First-principles data

According to r2SCAN+rVV10, the Y6CrGe2S14(001) surface in P1 has a semilocal electron affinity χ = E_vac − EC of 3.99 eV and a semilocal IP of 4.52 eV.